Simulation summary

H2TeO4 (P2_12_12_1) (-0.75% isotropic strain within the (001) plane) was studied in rev-vdW-DF2, where its computed lowest direct bandgap equals 1.593 eV.
Within PBE0@PBE, InGaAlAs3 (Cm) (fixed InGaAlP3 cell) is found to have a computed lowest direct bandgap of 2.695 eV.
Zr3HfO8 (R-3m) (at 5 GPa) was studied in DFT (PBEsol), where its computed lowest direct bandgap equals 3.759 eV.
LiSbSe2 (R-3m) was studied in WC, where its computed lowest direct bandgap equals 0.549 eV.